Simulation summary

interstitial C at the asymmetric 40.5° grain boundary (5 -14 3)/(-5 -13 6) (Σ23) in bcc Mo, site ranked 34 of 82 from the most stable by a learned potential, 0.66 solute atoms per nm² | DFT-r2SCAN | shortest C-Mo distance: 2.01 Å | Bader charge of the C solute: -1.57 e | Voronoi volume of the C solute: 9.8 Å³